Simulation summary

compound	symmetry	functional	dip position in the reflection spectrum [nm]	reflectance R(λ_dip) [%]
Ag2BaGe2	I4/mmm	r2SCAN	700	39
ScHf3	Pmmn	r2SCAN	660	48
CuNi3Mg4	P4/mmm	r2SCAN	560	54
MnAuZn2	Fm-3m	r2SCAN	440	37
Ti8FeNi3	P4/mmm	r2SCAN	430	50
ZnAuHfMg	F-43m	r2SCAN	410	39
NiCrTi2	P4/mmm	r2SCAN	580	48
MgScSb	P4/nmm	r2SCAN	390	38
B1 ThSe	-	r²SCAN+rVV10	440	20
BaScMgSn2	I-4m2	r2SCAN	550	41
Zn6Zr5Hf	Cmmm	r2SCAN	420	50
ZnPd3Sr2Sb4	P-4m2	r2SCAN	550	33
Pt3SrSi2	P6_3/mmc	r2SCAN	420	35
Zn3MgSc5	P6_3/mcm	r2SCAN	560	42
CuRh2	P-3m1	r2SCAN	430	69
Ag6BaAs2	P4/mmm	r2SCAN	420	41
Hf3C2N	P-3m1	r2SCAN	480	24
YGe	Pnma	r2SCAN	670	39
AgMgScY	F-43m	r2SCAN	520	37
InCuLa	P-62m	r2SCAN	730	56
Al16Rh7Hf6	Fm-3m	r2SCAN	700	42
Pd2Mg4Y	P4_2/mnm	r2SCAN	570	61
MgCa3	Pm-3m	r2SCAN	720	73
SnPdNb2	Immm	r2SCAN	560	53
SnNi15Hf4	P4/mmm	r2SCAN	460	55
In2Au4Rb	I4/mcm	r2SCAN	480	49
Sr3Ag4Ga2	C2/m	r2SCAN	610	63
Ni2AgAl3	P4/mmm	r2SCAN	540	47
Ga5Rh	I4/mcm	r2SCAN	410	58
Al4Ag4Y3	Immm	r2SCAN	420	35
Al3AgMg3Ge2	P-62m	r2SCAN	560	57
YMgIr	Pnma	r2SCAN	420	52